Computed values

[rev-vdW-DF2] ScCl3* dissociation to ScCl2* + Cl* on the Al3Sc(111) surface exposing both Al and Sc (remark: this method missed its lab check): activation barrier from the adsorbed reactant = 0.69 eV, energy of the transition state relative to the gas-phase reactant = -2.28 eV
[HSE06 on r2SCAN geometries] amorphous 1:1:2 indium-gallium-zinc oxide, O atom (neighbours Zn at 1.84 Å (which has 3 O), Zn at 1.97 Å (4 O), Zn at 1.98 Å (5 O); 3.31 Å from the defect) at an O vacancy (charge +1; the missing O was bonded to 2 In and 2 Zn; nearest metals Zn at 2.0 Å, In at 2.1 Å, In at 2.3 Å, Zn at 2.4 Å and In at 3.2 Å) (remark: a learned potential made the glass; this form is never the stable one in HSE06): net s spin on the atom (in its PAW sphere) = 0.003 electrons, net p spin on the atom (in its PAW sphere) = 0.046 electrons